compound & space group & method & net spin moment [μ_B/atom] \\
\hline
Co₆NiGe₄ & P3m1 & MVS & 0.60 \\
CoPtAl6 & R3m & PBEsol & 0.12 \\